DFT results

According to r2SCAN+rVV10//rev-vdW-DF2, the dissociation of adsorbed AlCl3 into adsorbed AlCl2 and Cl on Rh(111) (remark: this method puts whole depositions too far uphill; the slab's lower magnetic state isn't used) has a reaction energy (each species adsorbed separately) of -0.26 eV.